Computed values

Nd2O9Ti3 (Cm) by r2SCAN (remark: 4f levels left out) -> calculated electronic band gap 2.73 eV
Ba10O25V6 (10-12) (P-6) by r2SCAN (remark: perhaps lowered by a distortion) -> surface energy σ 0.62 J/m2
As2Li4Mg (R-3m) by HSE06+D3 -> calculated electronic band gap 1.00 eV
Al3In4MgN12SbSnZn2 (P1) by r2SCAN -> volume per atom 13.2 Å^3/atom
HMg23Y6 (Fm-3m) by r2SCAN -> volume per atom 23.8 Å^3/atom
O12Sc5Tl3 (Pm) by r2SCAN -> net magnetic moment μ 0.00 μB/atom
MgSc2O4 (Fd-3m) by r2SCAN -> net magnetic moment μ 0.00 μB/atom
AgLa11Nb4O28 (Pm) by HSE06 -> net magnetic moment μ 0.00 μB/atom
Rb2Se3V (201) (Cmcm) by r2SCAN+rVV10 -> surface energy σ 0.28 J/m2
Ac3N11Si6 (P4bm) by r2SCAN -> net magnetic moment μ 0.00 μB/atom
Al24Pt9Y4 (100) (Amm2) by the study of adsorption in HSE06+D4 (starting from r2SCAN's structures) (remark: on one of two sides that nearly tie) -> adsorption energy E_ads of CO calculated using HSE06 with the D4 dispersion correction -0.83 eV
InMo3O6 (P6322) by r2SCAN -> enthalpy of formation -1.77 eV per atom
Ti8N9 (I4/mmm) by r2SCAN -> net magnetic moment μ 0.00 μB/atom
Cs2TeBrClF4 (P-1) by HSE06 -> calculated minimum vertical gap between the valence and conduction bands 4.80 eV, calculated energy gap including spin-orbit interaction 4.64 eV
BaCuGa (10-12) (P6_3/mmc) by r2SCAN -> E_vac − EF 2.80 eV
AsInSe4Zn4 (P1), point defect Cu_Zn by the study of a defect (r2SCAN+rVV10, against HSE06's band edges, with one trapped carrier's self-interaction removed) -> ΔEf of the defect at midgap under optimal growth conditions for its formation 0.42 eV